Q: What does r2SCAN+rVV10 give for the etch step HF(g) → F (on 1 Ru) + H (on 1 O) (HF splitting its H-F bond, starting over Ru and O) on Ru(0001), with a quarter layer of O in hcp hollows (2×2) (1.01 nm² cell)?
A: The interatomic F-H distance in the activated complex (bond cleaved by the reaction) is 1.24 Å and the lower bound on the imaginary frequency of the transition state is 691 1/cm.